DFT results

## TiTa2Sb [P42/mmc], Hf substituting for Ti, 1 in 8
DFT-r2SCAN results
electronic density of states near the Fermi level (within about 0.4 eV): 0.938 states/eV per atom

## PbGeI4 [#12], free-standing 2D crystal, 4-layer-thick film
TM results
calculated direct band gap: 2.243 eV

## FeCoPt4Ni4 (110) surface [#99], 7.5 Å thin film
HISS results
remark: doubtful: it includes the strain energy of another functional's geometry
surface formation energy: 1.72 J m⁻²

## TlCdAsBr6 [#149], neutral bromine interstitial, supercell size: 27 atoms, reference: pure elements
BLYP results
remark: doubtful: it includes the strain energy of another functional's geometry
formation energy: 1.58 eV

## Fe5RhPt2 [I4/mmm]
BEEF-vdW results
electronic density of states near the Fermi level (within about 0.4 eV): 1.078 states/eV per atom
spin polarization P close to the Fermi level: -30.68 %
highest spin magnetic moment among all atomic sites: 2.776 μ_B

## Pd2Au2Bi (100) surface [#127], 7.2 Å thin film
DFT-HSE06 results
remark: doubtful: the cells may differ in a second way, such as a distortion that only some of them made, so their differences needn't come from the stated change
work function: 4.17 eV

## Hf2CSe MAX phase (11-20) surface, 8.5 Å thin film
DFT-HSE06 results
remark: doubtful: it includes the strain energy of another functional's geometry
surface formation energy: 2.27 J m⁻²

## Li2PbGeS3Se (010) surface [#8], 13.8 Å thin film
EV93 results
ionization potential (IP): 4.84 eV

## ZrAu2, (110) film, about 10 Å thick
DFT-r2SCAN results
work function: 4.37 eV

## K4ZnCdPbSn [#8]
EV93 results
remark: doubtful: the gap is so narrow that the bands may be inverted
hole conductivity effective mass (directional harmonic mean): 0.757 m0

## V3Mo3B4 [C2], Ti substituting for V (6-fold site), 1 in 9
DFT-r2SCAN results
electronic density of states near the Fermi level (within about 0.4 eV): 0.401 states/eV per atom

## Sr3Al2SnGe (100) surface [#44], 8.7 Å thin film
DFT-HSE06 results
remark: doubtful: it includes the strain energy of another functional's geometry
surface formation energy: 0.85 J m⁻²